1. marcasite-type ruthenium diarsenide [Pnnm], +2.4% equibiaxial strain in (001), other strain components zero: DFT-PBEsol mean NN distance 2.493 Å, shortest As–neighbor distance in the first coordination shell 2.493 Å, longest As–X distance (X = first-shell neighbor) 2.564 Å
2. WMoS₂Se₂ [Cm], +1% equibiaxial strain in (100), other strain components zero: PBE+D3(BJ) mean NN distance 2.452 Å, shortest Mo–neighbor distance in the first coordination shell 2.411 Å, longest Mo–X distance (X = first-shell neighbor) 2.537 Å
3. InCuAl₂O₄ [P-6m2], at the lattice parameters of InCuGa₂O₄: DFT-PBE mean NN distance 2.011 Å, ⟨d⟩ from the Al site to its 6 NNs 1.996 Å
4. rock-salt sodium bromide [Fm-3m], -3.6% equibiaxial strain in (001), other strain components zero: DFT-PBEsol mean NN distance 2.860 Å, shortest Na–neighbor distance in the first coordination shell 2.860 Å, longest Na–X distance (X = first-shell neighbor) 2.967 Å